Computed values

Au3RbSe2 in No. 164, n-type conduction / r²SCAN + SOC / maximum power factor divided by relaxation time at 300 K: 8.5 ×10¹⁰ W/(m K² s) / maximum power factor divided by relaxation time at 600 K: 30 ×10¹⁰ W/(m K² s) / maximum power factor divided by relaxation time at 900 K: 52 ×10¹⁰ W/(m K² s)
Ba2GeS2Te2 in No. 11, n-type conduction / HSE06 + SOC / (S²σ/τ)_max at T = 300 K subject to abs(S) ≥ 100 μV/K: 5.6 ×10¹⁰ W/(m K² s)
S6ScSr2Ta in No. 14, n-type conduction / HSE06 + SOC / maximum power factor divided by relaxation time at 300 K: 20 ×10¹⁰ W/(m K² s) / maximum power factor divided by relaxation time at 600 K: 44 ×10¹⁰ W/(m K² s) / maximum power factor divided by relaxation time at 900 K: 64 ×10¹⁰ W/(m K² s)
Sr6TeSe3S2 in C2/m, holes / HSE06 + SOC / maximum power factor divided by relaxation time at 300 K: 4.1 ×10¹⁰ W/(m K² s) / maximum power factor divided by relaxation time at 600 K: 10 ×10¹⁰ W/(m K² s) / maximum power factor divided by relaxation time at 900 K: 16 ×10¹⁰ W/(m K² s)
AsSeTe in No. 12, hole-type charge carriers / HSE06 + SOC / maximum power factor divided by relaxation time at 300 K: 17 ×10¹⁰ W/(m K² s) / maximum power factor divided by relaxation time at 600 K: 43 ×10¹⁰ W/(m K² s) / maximum power factor divided by relaxation time at 900 K: 67 ×10¹⁰ W/(m K² s)
AuBr3Rb in No. 12, n-type conduction / r²SCAN + SOC (remark: The undoped crystal's own electrons and holes change the coefficient by 10 μV/K or more up to 10¹⁹ per cm³ at 600 K and up to 10¹⁹ at 900 K, and the second set's often at heavier doping and lower temperature too. Those values hang on the gap, and on giving electrons and holes the same relaxation time. r2SCAN usually makes a gap too narrow. HSE06 gives these bands a gap of 0.76 eV) / maximum power factor divided by relaxation time at 300 K: 11 ×10¹⁰ W/(m K² s) / maximum power factor divided by relaxation time at 600 K: 19 ×10¹⁰ W/(m K² s) / maximum power factor divided by relaxation time at 900 K: 26 ×10¹⁰ W/(m K² s)
Al2GeMgN4 in No. 121, hole-type charge carriers / r²SCAN + SOC / maximum power factor divided by relaxation time at 300 K: 45 ×10¹⁰ W/(m K² s) / maximum power factor divided by relaxation time at 600 K: 72 ×10¹⁰ W/(m K² s) / maximum power factor divided by relaxation time at 900 K: 78 ×10¹⁰ W/(m K² s)
CaMgSi2O6 in C2/c, electrons / r²SCAN + SOC / maximum power factor divided by relaxation time at 300 K: 2.9 ×10¹⁰ W/(m K² s) / maximum power factor divided by relaxation time at 600 K: 8.0 ×10¹⁰ W/(m K² s) / maximum power factor divided by relaxation time at 900 K: 15 ×10¹⁰ W/(m K² s)
CuBS2 in P21, holes / HSE06 + SOC / maximum power factor divided by relaxation time at 300 K: 23 ×10¹⁰ W/(m K² s) / maximum power factor divided by relaxation time at 600 K: 46 ×10¹⁰ W/(m K² s) / maximum power factor divided by relaxation time at 900 K: 62 ×10¹⁰ W/(m K² s)
Cu2MgSe4Ti in No. 121, n-type conduction / HSE06 + SOC / (S²σ/τ)_max at T = 300 K subject to abs(S) ≥ 100 μV/K: 7.8 ×10¹⁰ W/(m K² s)
LaLuO3 in No. 148, n-type conduction / r²SCAN + SOC / (S²σ/τ)_max at T = 300 K subject to abs(S) ≥ 100 μV/K: 3.4 ×10¹⁰ W/(m K² s)
CaAl12Si4O27 in P-3, electrons / r²SCAN + SOC / maximum power factor divided by relaxation time at 300 K: 2.8 ×10¹⁰ W/(m K² s) / maximum power factor divided by relaxation time at 600 K: 7.0 ×10¹⁰ W/(m K² s) / maximum power factor divided by relaxation time at 900 K: 10 ×10¹⁰ W/(m K² s)